{"compound": "F-modified Si(100) (1.7 F atoms/nm² added to the clean p(2×2) buckled-dimer surface)", "system": "recoil ejection of F from the surface, outermost F atom with 1 F-Si bond to the surface, recoil along the outward surface normal, 1.18 nm² cell, 0 K", "method": "r²SCAN", "remark": "this method missed its lab check on differences between elements' cohesive energies", "frozen-atom removal energy (to take neutral F far away with every atom frozen) [eV]": 5.74}